| crystal | system | theory | remark | signed distance from the film's outermost cation plane to its outermost nitrogen atom (outward positive) [Å] |
|---|---|---|---|---|
| a shorted capacitor of wurtzite AlN (0001) between Pt(111) electrodes | 8 cation planes thick, fcc Pt strained to fit the film, single domain, with 1/3 F added for each outermost cation at its top interface, polarized toward the top interface, at the interface that the polarization points toward | r2SCAN+rVV10 | not checked against measurements; an electrode reconstructed; the film reconstructed here | 0.46 |